Computed values

[r²SCAN+SOC] rhombohedral NbMo2C2 (space group R-3m): density of states within about 0.2 eV of the Fermi level = 0.499 states/eV per atom
[SCAN+rVV10] tetragonal La2Rh4NiPdB2 (space group I4/mmm), +1.5% strain applied along the [001] axis: density of states within about 0.2 eV of the Fermi level = 0.195 states/eV per atom
[revTPSS] YTi2N3 (space group I4/mmm), at 6 GPa: density of states within about 0.2 eV of the Fermi level = 0.389 states/eV per atom
[r²SCAN+rVV10] NbCoMo4 (space group Cmmm): density of states within about 0.2 eV of the Fermi level = 0.815 states/eV per atom, spin polarisation near the Fermi level = 15.22 %, largest spin moment on one atom = 1.920 μB
[DFT (LDA)] rhombohedral ZrTe2 (space group R-3m), P = 1.5 GPa: density of states within about 0.2 eV of the Fermi level = 0.322 states/eV per atom, mean Fermi velocity = 5.137 10⁵ m/s
[r²SCAN+SOC] CuSnS3 (space group R-3): density of states within about 0.2 eV of the Fermi level = 0.648 states/eV per atom
[DFT-HSE06] tetragonal Ti4Fe (space group I4/m), under biaxial strain of +1.6% in the (001) plane: density of states within about 0.2 eV of the Fermi level = 0.856 states/eV per atom, energy relative to the unstrained cell = 7.590 meV/atom, mean in-plane stress, positive in tension = 4.817 GPa
[BEEF-vdW] WGa3 (space group Pmm2): density of states within about 0.2 eV of the Fermi level = 0.386 states/eV per atom, mean Fermi velocity = 5.244 10⁵ m/s
[vdW-DF-cx] WOBr3 (space group C2/m), -1% uniaxial strain along [100]: density of states within about 0.2 eV of the Fermi level = 0.971 states/eV per atom, energy relative to the unstrained cell = 0.164 meV/atom, uniaxial stress, positive in tension = -0.289 GPa
[DFT-PBEsol] FeCo2Ga3 (space group P4/mmm): density of states within about 0.2 eV of the Fermi level = 0.632 states/eV per atom, spin polarisation near the Fermi level = -27.07 %, largest spin moment on one atom = 0.259 μB
[r²SCAN+rVV10] cubic AuCu7 (space group Fm-3m): density of states within about 0.2 eV of the Fermi level = 0.293 states/eV per atom
[DFT-r2SCAN] CrPb4 (space group Im-3m) (remark: not the ground state): density of states within about 0.2 eV of the Fermi level = 0.532 states/eV per atom, spin polarisation near the Fermi level = 48.18 %, largest spin moment on one atom = 3.694 μB
[SOGGA] rhombohedral TaPdS2 (space group R-3m): density of states within about 0.2 eV of the Fermi level = 0.303 states/eV per atom, mean Fermi velocity = 5.215 10⁵ m/s
[DFT-HSE06] L12 Fe3Ga (space group Pm-3m), -2% biaxial strain in the (001) plane: density of states within about 0.2 eV of the Fermi level = 0.344 states/eV per atom, spin polarisation near the Fermi level = -27.41 %, largest spin moment on one atom = 3.054 μB, energy relative to the unstrained cell = -18.35 meV/atom, mean in-plane stress, positive in tension = 1.298 GPa [experiment: unstrained Fe3Ga (Fm-3m): ordered moment = 2.18 μB (for Fe, 298 K, site D)]
[HISS] trigonal CuZrSe2 (space group P-3m1), in the unit cell of LiZrSe2: density of states within about 0.2 eV of the Fermi level = 0.323 states/eV per atom, mean Fermi velocity = 6.402 10⁵ m/s
[r²SCAN+SOC] orthorhombic VO2 (space group Pnnm), in the unit cell of MnO2: density of states within about 0.2 eV of the Fermi level = 0.442 states/eV per atom, largest spin moment on one atom = 1.088 μB, largest orbital moment on one atom, in size = 0.021 μB
[r²SCAN+SOC] rhombohedral BaIr2Cu (space group R3m), under biaxial strain of -3.6% in the (0001) plane: density of states within about 0.2 eV of the Fermi level = 0.919 states/eV per atom, mean Fermi velocity = 2.891 10⁵ m/s, energy relative to the unstrained cell = 71.74 meV/atom, mean in-plane stress, positive in tension = -14.63 GPa
[DFT (LDA)] tetragonal TiAu2 (space group I4/mmm), +2.4% biaxial strain parallel to (100), zero out-of-plane strain: density of states within about 0.2 eV of the Fermi level = 0.739 states/eV per atom, mean Fermi velocity = 1.985 10⁵ m/s, spin polarisation near the Fermi level = 27.02 %, largest spin moment on one atom = 0.318 μB
[DFT-PBEsol] tetragonal Y3ZrSn2 (space group P-4m2): density of states within about 0.2 eV of the Fermi level = 0.822 states/eV per atom
[DFT-r2SCAN] YTi2InC (space group P4/mmm): density of states within about 0.2 eV of the Fermi level = 0.803 states/eV per atom, Drude plasma energy (mean over directions) = 3.047 eV, Drude plasma energy (in the basal plane) = 3.001 eV, Drude plasma energy (along c) = 3.138 eV, resistivity times mean free path, ρλ (mean over directions) = 16.20 10⁻¹⁶ Ω m², resistivity times mean free path, ρλ (in the basal plane) = 16.25 10⁻¹⁶ Ω m²
[DFT-PBEsol] orthorhombic NbMo2C2N (space group Amm2): density of states within about 0.2 eV of the Fermi level = 0.197 states/eV per atom, shear modulus (Hill average) = 241.3 GPa, Young's modulus (Hill average) = 590.7 GPa, Poisson's ratio (Hill average) = 0.224, longitudinal speed of sound in a polycrystal = 8.865 km/s, transverse speed of sound in a polycrystal = 5.287 km/s
[OFR2] orthorhombic ordered HfZr0.5Ti0.5N (space group Amm2): density of states within about 0.2 eV of the Fermi level = 0.431 states/eV per atom
[WC] rhombohedral MgHf2C (space group R-3m): density of states within about 0.2 eV of the Fermi level = 0.453 states/eV per atom, mean Fermi velocity = 3.673 10⁵ m/s
[optB88-vdW] Rh3Ir (space group Pm-3m), +1.5% uniaxial strain along [001]: density of states within about 0.2 eV of the Fermi level = 1.365 states/eV per atom, mean Fermi velocity = 4.818 10⁵ m/s, energy relative to the unstrained cell = 3.215 meV/atom, uniaxial stress, positive in tension = 4.854 GPa